Calculated properties

An O atom (bonded to 2 Ga and 1 Zn; 2.75 Å from the defect) at interstitial H (charge -1; as H on metal; nearest metals Zn at 1.6 Å, In at 1.8 Å, Ga at 2.5 Å, Zn at 3.0 Å and In at 3.2 Å) in melt-quenched amorphous InGaZnO4 (quench rate 270 K/ps) was studied in r²SCAN (remark: not checked against measurements; a learned potential made the glass; usually not the lowest form at this charge; without the cell's charged background, about 0.2 eV higher per unit of positive charge; with the core hole its sign may differ), where its initial-state O 1s binding-energy shift (relative to its element's mean in the defect-free film) equals 0.14 eV and its initial-state O 1s binding-energy shift (relative to the same atom without the defect) equals -0.26 eV.